Formula; Space group; System; Method; Result; experimental value
ThAu; Cmcm; Zr substituting for Th, 1 in 12; r2SCAN meta-GGA; "cell length a 3.835 Å; b-axis length 11.67 Å; c lattice constant 4.575 Å; ⟨d⟩ from the doped site to its 7 NNs 2.967 Å; ΔV_atom/V_atom -1.833 %"; -
Ag; Fm-3m; -; DFT (PBE); cell length a 4.146 Å; a = 4.08 Å
ordered MoSe0.5Te1.5; P3m1; Bi_Te center (site 6 of 6), 1 out of 18; rVV10; "cell length a 3.534 Å; c lattice constant 27.93 Å; ⟨d⟩ from the doped site to its 3 NNs 2.914 Å; ΔV_atom/V_atom -0.079 %"; -
ζ′-Au5Sn; -; Ge_Sn center, 1 out of 4; DFT (PBE); "cell length a 5.144 Å; c lattice constant 14.81 Å; ⟨d⟩ from the doped site to its 12 NNs 2.958 Å; ΔV_atom/V_atom -1.016 %"; -